Computed values

| compound | symmetry | theory | result |
|---|---|---|---|
| CsRb2Tl3F6 | #12 | r²SCAN shifted to the HSE06 gap | n(589 nm) at 32° from c 1.75; refractive index at 589 nm for light polarized at 45° to a 1.78; refractive index along the b axis at 589 nm 1.78 |
| LaPuN2I | P21/m | r²SCAN shifted to the HSE06 gap | refractive index at 589 nm for light polarized at 29° to a 2.55; n(589 nm) at 12° from c 3.04; refractive index along the b axis at 589 nm 3.44 |
| PrFe(CN)6·4H2O | #63 | r²SCAN+rVV10 shifted to the HSE06 gap | refractive index n along [100] at λ = 589 nm 1.68; refractive index along the b axis at 589 nm 1.66; n_c(589 nm) 1.65 |
| C11H9F2NO2 | #2 | r²SCAN+rVV10 shifted to the HSE06 gap | refractive index at 589 nm in a direction 34° from the b axis 1.50; n(589 nm) at 49° from c 1.88; n(589 nm) at 42° from c 2.19 |
| CsKGeSe2S | #12 | r²SCAN+rVV10 shifted to the HSE06 gap | refractive index along the b axis at 589 nm 1.99; refractive index at 589 nm for light polarized at 62° to a 2.17; n(589 nm) at 23° from c 2.20 |
| Ba2Cu(PO4)2 | C2/m | r²SCAN shifted to the HSE06 gap | n(589 nm) at 11° from c 1.61; refractive index at 589 nm for light polarized at 27° to a 1.66; refractive index along the b axis at 589 nm 1.69 |
| KRhAs2O7 | #2 | r²SCAN shifted to the HSE06 gap | n(589 nm) at 34° from c 1.91; refractive index at 589 nm for light polarized at 46° to a 1.94; refractive index at 589 nm in a direction 30° from the b axis 1.98 |
| SrSbO2Br | #63 | r²SCAN shifted to the HSE06 gap | refractive index n along [100] at λ = 589 nm 2.08; refractive index along the b axis at 589 nm 2.00; n_c(589 nm) 2.12 |
| GeNb2O6 | #15 | r²SCAN shifted to the HSE06 gap | n(589 nm) at 31° from c 2.43; refractive index along the b axis at 589 nm 2.48; refractive index at 589 nm for light polarized at 31° to a 2.72 |
| Na6Mn2V4O15 | #13 | r²SCAN+U shifted to the HSE06 gap | refractive index at 589 nm for light polarized at 20° to a 1.97; n(589 nm) at 19° from c 2.04; refractive index along the b axis at 589 nm 2.06 |
| SrCa2PbS4 | #74 | r²SCAN+rVV10 shifted to the HSE06 gap | refractive index n along [100] at λ = 589 nm 2.53; refractive index along the b axis at 589 nm 2.54; n_c(589 nm) 2.53 |
| orthorhombic CuTa2O6 | Pmmm | r²SCAN shifted to the HSE06 gap | refractive index n along [100] at λ = 589 nm 2.23; refractive index along the b axis at 589 nm 2.23; n_c(589 nm) 2.12 |
| C6H4CdN4S2 | P21/m | r²SCAN+rVV10 shifted to the HSE06 gap | n(589 nm) at 18° from c 1.70; refractive index along the b axis at 589 nm 1.82; refractive index at 589 nm for light polarized at 33° to a 2.22 |
| Cs2WOF5 | I4mm | r²SCAN+U shifted to the HSE06 gap | n_⊥c (λ = 589 nm) 1.55; n_c(589 nm) 1.67 |
| C14H8S4 | P-1 | r²SCAN+rVV10 shifted to the HSE06 gap | n(589 nm) for E ⊥ bc 1.74; refractive index at 589 nm in a direction 53° from the b axis 2.05; n(589 nm) at 36° from c 2.55 |
| Cs6WP4 | P63mc | r²SCAN+rVV10 shifted to the HSE06 gap | n_⊥c (λ = 589 nm) 3.06; n_c(589 nm) 2.72 |